First-principles data

According to r2SCAN+SOC, ordered TaW₁.₅Mo₁.₅ [Pmm2] has a density of states within about 0.4 eV of the Fermi level of 0.436 states/eV per atom.
According to HSE06, LiCaSi2 [Pnma] has a density of states within about 0.4 eV of the Fermi level of 0.226 states/eV per atom.